Q: What does DFT (r2SCAN) give for ScHfMo4 (F-43m)?
A: The absorption cross section per unit volume of a small sphere in water from 400 to 700 nm is 9.6 μm²/μm³ and the absorption cross section per unit volume of a small sphere in water from 700 to 1350 nm is 3.2 μm²/μm³.

Q: What does DFT (r2SCAN) give for hexagonal TaGe2 (P6_222)?
A: The absorption cross section per unit volume of a small sphere in water from 400 to 700 nm is 7.5 μm²/μm³ and the absorption cross section per unit volume of a small sphere in water from 700 to 1350 nm is 4.0 μm²/μm³.